Calculations on monoclinic Li$_2$GeAs$_2$ in P2$_1$/c, #14 with r²SCAN yield a hole mass (at 9° from c) of 0.39 m_e, a hole mass (at 9° from the normal to the bc plane) of 0.97 m_e and a hole mass (along b) of 1.0 m_e.
With r2SCAN+U, we obtain for olivine MgNiSiO$_4$ a hole mass (along b) of 3.7 m_e and a hole mass (along a) of 17 m_e.